Simulation summary

At the r²SCAN level, oxygen-deficient monoclinic ZrO2 (P21/c) with Y at a cation fraction of 12.5%, compensating vacancies at 3.12% of the oxygen positions and plane-by-plane dopant filling of contiguous cation planes normal to the polar cell's b axis (fully relaxed Zr28Y4O62 supercell) shows an ε_r^S (static, mean) of 19.7, a ⟨ε_∞⟩ of 4.69, a smallest principal component of the clamped static dielectric tensor of 17.0, an intermediate principal value of the clamped static dielectric tensor of 20.8 and a highest principal static relative permittivity at constant strain of 21.3.
At the r²SCAN with HSE06 band edges level, interstitial K in zinc-blende GaAs in F-43m (remark: a lower state may be missing) shows a most positive stable charge of 1 e and a q_min (lowest stable charge state) of 0.00 e.
According to RPBE on rescaled r²SCAN geometries, the substitutional Al-Al pair on Rh sites in Rh in #225 (cell with 108 lattice sites, actual separation 2.82 Å, nominal site separation 2.69 Å, 4 mutual host neighbours) (remark: the same calculation in r2SCAN missed its lab check on indium's pairs in Cu and Ag) has a binding energy E_b (positive values indicate an attractive interaction) of -0.171 eV.
At the r²SCAN+rVV10 level, an S atom (in C2H5S; bonded to C, and to Ga of the surface) of reacted EtSH (split into C2H5S (on Ga) and H (on N)) on pristine GaN(10-10) (coverage 1.01 × 10¹⁴ cm⁻²) (remark: other products may be lower) shows a S-C bond distance of 1.83 Å, a r(S_ads–Ga_surf) of 2.23 Å and a vertical distance above the highest heavy atom of the adsorbate-free surface of 2.3 Å.
At the HSE06 ΔSCF on r²SCAN+rVV10 geometries level, a Hf atom (in C2H6HfN; bonded to N, and to 4 O of the surface) of the adsorbed product of the step O-H* + (O)2Hf(NMe2)2* → (O)3Hf(NMe2)* + HNMe2 (earlier: Hf(NMe2)4 binds at O-H and loses NMe2 as HNMe2, then the grafted group loses NMe2 as HNMe2 to another O-H) on hydroxylated monoclinic HfO2(-111) surface (2.3 terminal OH/nm², 2.3 bridging OH/nm²) (coverage 0.76 × 10¹⁴ cm⁻²) (remark: its lab check passed, but had no case like this; the product may have lower forms; less sure for a transition metal in a compound) shows a XPS chemical shift of Hf 4f7/2 from the substrate component of -1.10 eV.
According to ωB97M-V/SMD//B3LYP-D4, the first transition state in the aqueous oxidation of the Si-Si bond of SiH2(OH)-Si(GeH3)3 (a cluster model of SiGe) by H2O2 (3 further explicit waters, etchant at 1 mol/L, multistep oxidation; at this point: Si-O forms and 2 H transfers) has a bond order (Wiberg) of the Si–Si linkage to the departing fragment of 0.88, an intrinsic atomic orbital partial charge on the central silicon atom of 0.92 e, an intrinsic atomic orbital (IAO) charge of the departing silicon of -0.11 e and a Wiberg bond index of the forming Si–O bond of 0.43.
According to r²SCAN+rVV10, the reaction OH(surface) + HCl(g) → Cl(surface) + H2O(g) on hydroxylated MgO(111), with 13.1 bridging OH per nm², after replacing 6.6 OH per nm² by Cl (0.92 nm² cell) (remark: not checked against measurements) has a ΔE_r averaged over coverage from 0 to this value of 0.17 eV and an average reaction energy from 3.3 per nm² to this coverage of 0.56 eV.
At the r²SCAN level, a Zn atom (bonded to 5 O; 3.44 Å from the defect) at interstitial H (charge -1; as H on metal; nearest metals Zn at 1.7 Å, Ga at 1.9 Å, In at 3.0 Å, In at 3.3 Å and Zn at 3.4 Å) in am-InGaZnO4 (remark: not checked against measurements; a learned potential made the glass; usually not the lowest form at this charge; without the cell's charged background, about 0.2 eV higher per unit of positive charge; with the core hole its sign may differ) shows an initial-state contribution to the Zn 1s binding energy shift from the average over Zn atoms in the defect-free film of -0.32 eV and an initial-state contribution to the Zn 1s binding energy shift, referenced to the same atom with no defect present of -0.12 eV.
At the HSE level, a Si atom (bonded to 1 H at 1.49 Å, 1 O at 1.63 Å and 2 Si at 2.29 to 2.31 Å; bonded to the added H; 2.3 Å into the Si from the interface) at an O vacancy with added H (charge -1; 1.1 Å into the Si from the interface) in a stack of structural model 2 of SiO2 on (001)-oriented Si (remark: one small model of the interface; the passivant doesn't stay bonded at the defect) shows a silicon partial atomic charge (IAO scheme, ground state) of 0.60 e.
According to r²SCAN+rVV10, the reaction O-H* + Hf(MeCp)2Me2 → O-Hf(MeCp)2Me* + CH4 (Hf(MeCp)2Me2 = dimethylbis(methylcyclopentadienyl)hafnium) at a full inhibitor layer of acetic acid (bound by AcOH + OH* → C2H3O2* + H2O; 3.4 per nm²) on a-SiO2 with a surface OH coverage of 4.1 per nm² (1.45 nm² supercell) (remark: one patch of a glass that a learned potential made; the slab has a lower form) has a d_TS(H–C), reacting atoms of 1.42 Å, a d_TS(Hf–O), reacting atoms of 3.90 Å, a d_TS(O–H), reacting atoms of 1.22 Å and a d_TS(Hf–C), reacting atoms of 2.44 Å.
According to r²SCAN+rVV10, the reaction O-H* + AlCl3 → O-AlCl2* + HCl (first ligand exchange) on hydroxylated wurtzite ZnO(0001) (5.6 bridging OH nm⁻²) (1.08 nm² surface cell) (remark: the polar slab has an unscreened field) has a length of the newly formed Al-O bond in the product of 1.79 Å.
According to ωB97M-V//r²SCAN+rVV10, tricarbonyl(trimethylenemethane)ruthenium adsorbed on hydroxylated monoclinic ZrO2(-111) facet bearing 4.5 bridging OH groups per square nanometer (1.33 nm² supercell) (remark: not checked against measurements) has an adsorption energy of the intact molecule, negative when bound of -0.82 eV.
At the ωB97M-V/SMD//B3LYP-D4 level, the aqueous cleavage of the Ge-Ge bond of GeH(GeH3)(OH)-GeH3 (a cluster model of germanium) by HF (3 further explicit waters, etchant at 1 mol/L, direct path with no adduct) (remark: this method missed its lab check; the change with temperature is unreliable; ωB97M-V's barriers for Ge and SiGe are far above those from measured etch rates) shows a Gibbs free energy of activation ΔG‡ at 80 °C for the greatest climb from the reactants or any previously reached minimum of 143.6 kJ mol⁻¹ and a lg(k/s⁻¹) per bond from Eyring theory at 80 °C and c(etchant) = 1 mol/L of -8.4.
At the HSE level, interstitial C in beta-Ga2O3 in C2/m (in its lowest form at each charge) (remark: not checked against measurements) shows a change in charged-state formation energy at E_F = VBM, q = +2, hydrostatic ΔV/V = -1.5% of 202 meV, a change in charged-state formation energy at E_F = VBM, q = +2, hydrostatic ΔV/V = +1.5% of -204 meV, a formation enthalpy change of the defect in charge state +2 with -2% equibiaxial strain in the (001) plane, Fermi energy at the valence-band edge of -1 meV, a formation enthalpy change of the defect in charge state +2 with +2% equibiaxial strain in the (001) plane, Fermi energy at the valence-band edge of 208 meV, a formation energy change ΔE_form at the VBM for defect charge +2 (uniaxial stress ∥ [100], -1% strain) of -72 meV and a formation energy change ΔE_form at the VBM for defect charge +2 (uniaxial stress ∥ [100], +1% strain) of 76 meV.
According to RPBE//r²SCAN+rVV10, the reaction SiH2Cl* → SiHCl* + H* (decomposition of an adsorbed fragment; the group's H moves to a surface Si atom that is two bonds from its site, and its Si atom bonds to a surface Si atom that is two bonds from its site) at the two atoms of one dimer (Si-SiH2Cl and Si-Cl) on otherwise clean Si(001)-2×1 at ε∥ = −3.0% (2.22 nm² surface cell) (remark: not checked against measurements; a state with two lone dangling bonds may have a lower, spin-polarized form) has an energy of the products relative to the reactants of -0.44 eV.
According to transition-state theory on rev-vdW-DF2//r²SCAN+rVV10, the reaction MoO2Cl2 → MoOCl2* + O* at a full inhibitor layer of (dimethylamino)trimethylsilane (bound by SiMe3(NMe2) → SiC5H14N* + ½ H2; 2.0 per nm²) on bare (0001) face of cobalt (supercell area 1.47 nm², p_gas = 10 Pa) (remark: not checked against measurements; its electronic state is in doubt; with estimated vibrations) has a log10(k/s⁻¹) from the adsorbed state at 400 °C of 6.1.
At the PBE0-D3(BJ)//ωB97X-D3(BJ) level, the gas-phase dissociation MoCp2(NH2) → MoCp(NH2) + Cp (remark: not checked against measurements) shows a D_0 of 3.39 eV.
At the r²SCAN on r²SCAN+rVV10 geometries level, a C atom (in C5H14AlO; bonded to H, O and 2 C) of reacted AlMe2(OiPr) (turned into C5H14AlO (with H from the slab, on O)) on TiN(111) covered by 2/3 ML O + 1/3 ML OH, both on the N sites that continue the bulk lattice (coverage 1.08 × 10¹⁴ cm⁻²) (remark: an idealized termination; other products may be lower) shows a ground-state Bader charge of C of 0.47 e.
At the GGA-PBEsol level, vacancy-compensated Er-doped ZrO2 in the antipolar Pbca structure, 12.5% Er on cation sites, 3.12% V_O on O sites (σ = 0, single SQS configuration, Zr28Er4O62) (remark: not checked against measurements; a more distorted form of the stress-free polar phase is lower) shows a relative energy with respect to the ferroelectric Pca2_1 phase of -15.8 meV per formula unit.
At the ωB97X-D3(BJ) level, gaseous GaCl(OH)2⁺ (doublet, cation of: chlorodihydroxogallium) shows a zero-point energy E_ZP of 0.709 eV, an ω_min (harmonic) of 70 1/cm and a max. harmonic vib. freq. of 3853 1/cm.
At the r²SCAN level, N at the Σ3 (110) twist grain boundary in bcc Mo (most stable site, one solute atom per 0.84 nm²) shows a nearest Mo neighbor distance of the N solute of 2.02 Å, an atoms-in-molecules (AIM) charge of the N solute atom of -1.55 e and a Voronoi volume of the N solute of 9.2 Å3.
According to RPBE on r²SCAN geometries, dissolved Cu in Mo2C in Pbcn (rich limits set by the pure elements or spontaneous vacancies, ignoring other compounds) (remark: the same calculation in r2SCAN missed its lab check) has a Mo-rich equilibrium activation enthalpy of diffusion via V_Mo, with its most stable site as the zero of energy of 4.93 eV and an equilibrium E_a for Mo-vacancy-assisted diffusion from the ground-state site, C-rich of 4.65 eV.
At the r²SCAN level, the N–vacancy complex (N_O–V_O) in A-La2O3 (most favourable atomic arrangement for each defect charge) (remark: its two charges lie on unlike sites or axes; not checked against measurements) shows a (0/+) charge transition level above the VBM of 3.12 eV, a pressure derivative of the (+1/0) level position above the valence-band maximum of 11 meV/GPa and a linear pressure coefficient of E_CBM − ε(+1/0) of -9 meV/GPa.
According to B3LYP-D4/C-PCM with 12 explicit outer waters, Al(C5H7O2)2(H2O)2⁺ (aq) (octahedral, singlet, ligand bound by 4 carbonyl O; ligand, in any protonation state: acetylacetonate) (remark: a structure keeps a stray imaginary mode) has a mean bond length from Al to the ligand's carbonyl O of 1.882 Å, a mean Al–O(water) bond distance of 1.927 Å, a hydrogen-bond number N_HB (donor: solute, acceptor: outer waters) of 4 and a number of HOH···solute hydrogen bonds from the outer waters of 3.
According to scalar-relativistic r²SCAN, an isolated pair of neutral Si and Pb atoms (lowest electronic state found, positive if the Pb end is positive) has an electric dipole moment at an internuclear distance of 2 Å of 0.82 D and an electric dipole moment at an internuclear distance of 2.2 Å of 1.05 D.
According to HSE06 ΔSCF on r²SCAN geometries, the O atom (of those within 4 Å) whose 1s level changes most at an O vacancy (charge 0) in amorphous oxide with a metal composition of In:Ga:Zn = 1:1:2 (remark: not checked against measurements; a learned potential made the glass; some sites may ionize in a larger cell; some sites aren't minima in HSE06; some sites include a lasting rearrangement of the glass) has an O 1s ⟨ΔE_b⟩ over 21 sites (zero at the mean O binding energy of the film without defects) of -0.19 eV, an E_b(O 1s, lowest of 21 sites) − E_b(O 1s, defect-free film mean) of -1.23 eV, an O 1s core-level shift (CLS) from the mean O 1s BE of the defect-free film, maximum across 21 sites of 0.77 eV, a 1-standard-deviation spread of the O 1s XPS chemical shift over 21 sites of 0.48 eV, a mean O 1s binding energy of the 4 sites bound to 1 In, 1 Ga and 2 Zn minus that of all O atoms in the defect-free film of -0.11 eV and an O 1s core-level shift (CLS) from the mean O 1s binding energy of the defect-free film, averaged over the 3 sites with 1 In and 3 Zn nearest neighbours of -0.18 eV.
At the GGA-PBEsol level, Nb,N-codoped t-Hf0.5Zr0.5O2 (P42/nmc) with 6.25% Nb on the cation sublattice and 3.12% N on the anion sublattice (σ = 0, single SQS configuration, Hf15Zr15Nb2O62N2) (remark: the same calculation in r2SCAN+rVV10 missed its lab check) shows a relative energy with respect to the ferroelectric Pca2_1 phase of 44.6 meV per formula unit.
At the r²SCAN-D4//ωB97X-D3(BJ) level, the gas-phase ion-pair formation e⁻ + GaCl2(OH2) → GaCl(OH2)⁺ + Cl⁻ + e⁻ (remark: not checked against measurements) shows a thermodynamic threshold (T = 0 K) of 7.48 eV.
According to rev-vdW-DF2, Al(C2H5)2Br/Al3Sc(111) with mixed Al/Sc termination (remark: some starts fell apart, so it may be short-lived) has an adsorption-induced change in zero-point energy of -0.03 eV, a Bader net charge Q_ads of -0.47 e, a work function shift on adsorption at 1 adsorbate per 1.16 nm² of -0.01 eV and an ω_max of the adsorbate (harmonic) of 2987 1/cm.
According to rev-vdW-DF2, loss of one H atom from adsorbed SiH3Br to the surface, forming SiH2Br* and H*, on Si-terminated TiSi2 (C54) (111) (remark: this method missed its lab check; a pose with a barely broken bond is lower; the saddle is mainly another motion than the bond's breaking) has a reaction barrier measured from the adsorbed reactant of 0.03 eV.
At the DFT-LDA level, polar orthorhombic ZrO2 (space group Pca2_1) with 3.12% of the cations replaced by Lu and 3.12% by Ta (at zero stress, one Zr30LuTaO64 SQS realization, spatially uniform switching, roles of polar and spacer layers exchanged) (remark: not checked against measurements) shows a ΔE(reversed − initial), same dopant site occupancy of -0.1 meV per formula unit and a P_s along c (ΔP/2) of 56.4 μC/cm2.
At the HSE06 + one-dimensional multiphonon theory level, Ti on Si's site next to a vacancy of C in 4H-SiC in P63mc (on the hexagonal site of C and the quasi-cubic site of Si, net spin 0 μB at charge +2 and 1 μB at charge +1) (remark: such values missed their lab check badly, and real capture can be far faster) shows a direct multiphonon hole capture cross-section at 300 K, charge state +1 of 8.3e-21 cm², a direct multiphonon hole capture cross-section at 150 K, charge state +1 of 9.7e-22 cm², a direct multiphonon hole capture cross-section at 450 K, charge state +1 of 2.7e-20 cm², a hole capture coefficient C_p at 300 K by direct multiphonon capture, initial charge state +1 of 7.6e-14 cm³/s and an apparent activation energy E_σ for hole capture at charge +1, from the cross-section near 300 K of 0.08 eV.